We ran r²SCAN+rVV10 on indium monotelluride (P-6m2, No. 187) and found that its m_e* is 0.28 m_0. Experiment gives InTe (tetragonal, I4/mcm) an electron mass of 0.09 m_e. When Cd1 K2 O4 Zn2 (C2/m, No. 12) is calculated with DFT-r2SCAN, the m_e* is 0.37 m_0. When Br3 O10 Se2 Y5 (C2/m, No. 12) is calculated with DFT-r2SCAN, the m_e* is 1.70 m_0. When H3 Na1 Ra1 (Pm-3m, No. 221) is calculated with DFT-r2SCAN, the m_e* is 0.35 m_0. We ran r²SCAN+U on Mn2HfF8 (C2/m) and found that its m_e* is 0.63 m_0. When Cu1 Mn5 O16 P4 (P2_1, No. 4) is calculated with r²SCAN+U, the m_e* is 3.70 m_0. We ran r²SCAN+U on Co1 Mg1 Mn3 O8 (C2/m, No. 12) and found that its m_e* is 2.10 m_0. We ran r²SCAN+rVV10 on C12H12Na2O14Rb2 (P-1, No. 2) and found that its m_e* is 15.00 m_0.